First-principles data

DFT-r2SCAN predicts that pseudobrookite Ga2TiO5 has a splitting of the top two valence bands of 0.07 eV. DFT-r2SCAN gives CsRbPdF6 (P3m1) a splitting of the top two valence bands of 0.00 eV. r²SCAN+rVV10 predicts that C10H13ClO2 (P21) has a splitting of the top two valence bands of 0.00 eV. r²SCAN+rVV10 gives Ca2ZnBiAs (P21/m) a splitting of the top two valence bands of 0.63 eV.